orthorhombic O1 Se1 Si1 (#36) by DFT-HSE06 → calculated band gap E_g 4.12 eV
hexagonal Br2 Ir1 Y2 (#194) by r2SCAN, for the best-conducting or the mean polarisation → energy of the first plasmon for the polarisation of highest conductivity or averaged over polarisations 0.85 eV
BiSeCl (Pnma) by r2SCAN+rVV10 → wavenumber of the softest optical phonon 23 cm-1, highest phonon frequency at Γ with the non-analytical term correction 218 cm-1
YZr2 (P6/mmm) by DFT-PBEsol → mass density 6.12 g/cm³, DOS at E_F 1.02 per eV per atom